crystal & space group & system & functional & remark & photon energy at α = 1 × 10⁴ cm⁻¹ [eV] \\
\hline
KGa5Sn8O16 & I-4 & gap: G0W0, wavelength: 589, thickness: 500 & r²SCAN with independent particles and G0W0's gap, where absorption reaches 1 per μm & by direct transitions alone, 0.08 eV above the indirect gap & 4.28 \\
orthorhombic SiPCl & Pnnm & - & an independent-particle absorption spectrum (r²SCAN+D4, shifted to HSE06's gap) & by direct transitions alone, 0.45 eV above the indirect gap & 3.66 \\
tetragonal KBrCl4 & I4/mcm & - & r²SCAN+rVV10 with independent particles and HSE06's gap, where absorption reaches 1 per μm & - & 3.26 \\
monoclinic LiCuO2 & P2_1/c & gap: HSE06, wavelength: 589, thickness: 500 & r²SCAN+rVV10 with independent particles and HSE06's gap, where absorption reaches 1 per μm & by direct transitions alone, 0.14 eV above the indirect gap & 2.53 \\
monoclinic BS2 & P2_1/c & - & r²SCAN with independent particles and HSE06's gap, where absorption reaches 1 per μm & by direct transitions alone, 0.10 eV above the indirect gap & 3.51 \\
rhombohedral LiAgSn2Te3 & R3m & gap: HSE06, wavelength: 589, thickness: 500 & r²SCAN with independent particles and HSE06's gap, where absorption reaches 1 per μm & - & 1.08 \\
beta-NaFeO2-type ZnGeN2 & - & - & r²SCAN with independent particles and HSE06's gap, where absorption reaches 1 per μm & - & 3.31 \\
rhombohedral K3AuPo2 & R-3c & gap: own, wavelength: 589, thickness: 500 & r²SCAN+rVV10 with independent particles and r²SCAN+rVV10's gap, where absorption reaches 1 per μm & by direct transitions alone, 0.39 eV above the indirect gap & 2.23 \\
2H-LiNbSe2 & - & - & r²SCAN+rVV10 with independent particles and HSE06's gap, where absorption reaches 1 per μm & by direct transitions alone, 0.69 eV above the indirect gap & 1.71 \\
triclinic Y6PtBr10 & P-1 & - & r²SCAN+rVV10 with independent particles and HSE06's gap, where absorption reaches 1 per μm & by direct transitions alone, 0.15 eV above the indirect gap & 1.26 \\
NaCu3S2 & Fd-3m & - & r²SCAN with independent particles and HSE06's gap, where absorption reaches 1 per μm & 0.44 eV above the gap & 2.84 \\
tetragonal CaMgGe & P4/nmm & - & r²SCAN with independent particles and G0W0's gap, where absorption reaches 1 per μm & by direct transitions alone, 0.21 eV above the indirect gap & 0.87 \\